DFT results

Formula & Symmetry & Method & Remark & Result \\
\hline
Pd1 Pt1 Zn1 Zr1 & I-4m2 & DFT (r2SCAN) & doubtful: two programs disagree under PBEsol & Drude plasma frequency for light polarized along c 1.361 eV; c-axis resistivity–mean free path product 77.46 10⁻¹⁶ Ω m² \\
Nb1 Zr1 & P4/nmm & DFT-PBEsol & doubtful & Drude plasma frequency for light polarized along c 5.091 eV \\
Cu2 In1 Pt1 & I4/mmm & DFT-PBEsol & doubtful & Drude plasma frequency for light polarized along c 7.997 eV \\
diniobium carbide & P-3m1 & DFT-PBEsol & doubtful & Drude plasma frequency for light polarized along c 3.244 eV \\